Computed values

amorphous Si3N4 with 4.3 F and 4.3 NH per nm², etch step (*N)SiF3 + Cl(g) → *N• + SiClF3(g) (Cl• breaking the last Si-N back bond, from the Si side; once the site has reacted with 2 HF), 1.16 nm² cell, Si site starting with 1.57, 1.58 and 1.58 Å bonds to F and one 1.67 Å bond to N / r2SCAN+rVV10 (remark: not checked against measurements; its edge-sharing tetrahedra may be unusually reactive; one patch of a glass that a learned potential made; one site of one small amorphous model; the product is barely a minimum; the surface is metastable, as it has a lower form) / desorption energy of the volatile product 0.47 eV
the gas-phase dissociative electron attachment e⁻ + MgCp(SiH3) → MgCp + SiH3⁻ / B2GP-PLYP-D3(BJ)//ωB97X-D3(BJ) (remark: not checked against measurements) / thermochemical threshold at 0 K 1.34 eV